When a nanosheet of AlGaIn4Se3Te3 is calculated with revPBE (remark: doubtful: it includes the strain energy of another functional's geometry), the energy of mixing from In5GaTe3Se3 and Al5GaTe3Se3 as such sheets is 0.661 meV/atom.